DFT results

CrNi2Pt3 (space group Cmmm)
functional: DFT-r2SCAN
EFG V$_{zz}$ (Cr): 1.37 ×10²¹ V/m²
(V$_{xx}$ − V$_{yy}$)/V$_{zz}$ at the Cr site: 0.33
magnitude of the Cr quadrupole coupling constant: 4.97 MHz
highest nuclear quadrupole resonance frequency of chromium: 2.53 MHz